Compound	Case	Method	Remark	Mean polar angle of the tail axes w.r.t. the surface normal [degrees]
clean titanium (0001) surface	ordered monolayer of the thiol C18H38S (R-SH → RS* + ½ H2, R = octadecyl), coverage 5.39 molecules nm⁻², 2 per surface cell	rev-vdW-DF2	this kind of calculation missed its lab check; r2SCAN+rVV10's magnetism here may be an artefact; such tilts were far too large; without spin, though the layer may be magnetic	27.5